DFT results

hexagonal lanthanum oxide, pair made of substitutional Sr on the La site and an interstitial H atom, charge -1, spin 1/2, about Cs symmetry, nucleus: La with 7 O at 2.32 to 2.81 Å, 4.76 Å from the atom with the most spin / r²SCAN on HSE06 geometries (remark: this charge is never the stable one; the isotropic part lacks core polarization) / isotropic hyperfine constant a_iso of ¹³⁹La: 27.9 MHz / ¹³⁹La dipolar hyperfine term A_dip (A∥ = A_iso + 2A_dip): 3.97 MHz